Calculated properties

A neutral N vacancy in Sc3Zr4N8 (space group C2/m) (N-rich) was studied in DFT (r2SCAN), where its formation energy equals 2.62 eV. Within DFT (r2SCAN), a neutral O vacancy in BaAl2O(BO3)2 (space group R32) (O-rich) is found to have a formation energy of 5.86 eV.